DFT results

- P-4m2 AlInP2(112) [zincblende (110)] on P-4m2 AlGaAs2(100) [zincblende (110)], fit 3: r2SCAN+rVV10 with HSE06 band edges (remark: not checked against measurements) valence band offset of AlInP2 with respect to AlGaAs2 -0.44 eV, conduction band offset of AlInP2 with respect to AlGaAs2 0.00 eV
- bilayer with SnSe2 on top of Mo0.25W0.75Te2: HSE06 with r2SCAN's spin-orbit shift (remark: unreliable, as it has next to no gap) theoretical band gap of Mo0.25W0.75Te2 1.223 eV, theoretical band gap of SnSe2 1.452 eV
- Ca4P2O(110)/SrZn2As2(10-11) interface: r2SCAN+rVV10 with HSE06 band edges valence band offset of Ca4P2O with respect to SrZn2As2 -0.82 eV, conduction band offset of Ca4P2O with respect to SrZn2As2 0.13 eV
- rhombohedral LaAlO3(11-20) covered by LiGa(110): r2SCAN+rVV10 (remark: this method failed a lab check: work of separation) work of separation per unit area 1.22 J/m²